crystal, symmetry, case, theory, remark, result
a-GaZnO (Ga:Zn = 1:2), -, "O atom (neighbours Ga at 1.87 Å (which has 4 O), Zn at 1.95 Å (4 O), Zn at 2.01 Å (4 O), Zn at 2.05 Å (4 O)), undefected host, quenched structure no. 1, broadening width 1 eV, energies corrected to reproduce the experimental peak in ZnO", r2SCAN with half a core hole, such values missed their lab check; a learned potential made the glass, O K-edge absorption onset at a cross section of 0.25 Mb 532.86 eV; O K-edge absorption centroid position in the 528–548 eV window 539.01 eV; energy position of peak 1 of 2 in the O K-edge X-ray absorption near-edge structure 538.2 eV; O K-edge photoabsorption peak location (no. 2 of 2) 541.8 eV
"amorphous mixed oxide of indium, gallium and zinc in the atomic proportions 10:1:1", -, hydroxyl's O at interstitial H (charge +1), r2SCAN with a full core hole, such values missed their lab check; a learned potential made the glass; some sites aren't minima in HSE06; some sites include a lasting rearrangement of the glass, "E_centroid (O K-edge XAS, 528–548 eV, 1 eV broadening, calibrated to expt. ZnO peak, avg. of the 7 sites bonded to 2 In + 1 Zn) 539.24 eV; center of gravity of the O K-edge absorption from 528 to 548 eV (mean of the 13 sites coordinated to 3 In, 1 eV broadening, energy scale calibrated to the measured ZnO peak) 539.32 eV; site-averaged O K-edge onset shift ΔE_onset (28 sites, relative to the same atom in the defect-free cell) 2.00 eV; lowest value over 28 sites of the oxygen K-edge X-ray absorption onset shift, referenced to the same atom without the defect 1.07 eV; shift of the O K-edge absorption threshold with respect to the same atom in the absence of the defect, maximum across 28 sites 2.41 eV; O K-edge NEXAFS onset shift scatter (1σ, N = 28 sites) 0.36 eV"
zinc blende boron nitride, -, "molybdenum interstitial (Mo_i), electrically neutral", PBEsol (partly with r2SCAN force constants) + T-matrix, "not checked against measurements; from a small supercell, whose images affect the defect strongly", "ν_res, lowest resonant scattering frequency of phonons, sharp or broad, from phase shifts 4.9 THz"
Mo3Al, Pm-3n, "Cu on Mo's site, rich limits set by the pure elements or spontaneous vacancies, ignoring other compounds", RPBE on r2SCAN geometries, not checked against measurements, dissolution energy of Cu from bulk Cu (Mo-rich) 1.66 eV; dissolution energy of Cu from bulk Cu (Al-rich) 1.35 eV